GGA-PBEsol predicts that InGaAlN3 in P3m1 (+2.25% biaxial strain in the (0001) plane, other dimensions held) has a mean distance to the nearest neighbour of 1.980 Å, a shortest distance from N to its first shell of neighbours of 1.900 Å and a longest distance from N to its first shell of neighbours of 2.214 Å.
GGA-PBEsol predicts that orthorhombic SiO2 in Pccn (+1.6% biaxial strain in (100), no Poisson relaxation) has a mean distance to the nearest neighbour of 1.627 Å, a shortest distance from Si to its first shell of neighbours of 1.624 Å and a longest distance from Si to its first shell of neighbours of 1.633 Å.
GGA-PBE gives cubic HfPtSi in F-43m (using the TiPtSi cell parameters) a mean distance to the nearest neighbour of 2.553 Å and a mean distance from the Hf site to its 4 nearest neighbours of 2.553 Å.
DFT-LDA gives tetragonal Ba6GeSnO2 in P4/mmm (using the Ba6PbSnO2 cell parameters) a mean distance to the nearest neighbour of 2.905 Å and a mean distance from the Ge site to its 12 nearest neighbours of 3.780 Å.